Calculated properties

| Compound | Symmetry | Functional | Result |
|---|---|---|---|
| Mg₃₁ZrC₄₈ | Cm, no. 8 | r²SCAN | crystallographic density D_x 2.71 g/cm3; decomposition energy (negative if stable) 138 meV per atom; atomisation energy per atom 5.19 eV atom⁻¹ |
| TlNb₁₂Te₁₆ | Cm, no. 8 | r2SCAN+rVV10 | crystallographic density D_x 7.63 g/cm3; decomposition energy (negative if stable) -1 meV per atom; atomisation energy per atom 4.82 eV atom⁻¹; electronic density of states at the Fermi level N(E_F) 0.39 per eV per atom |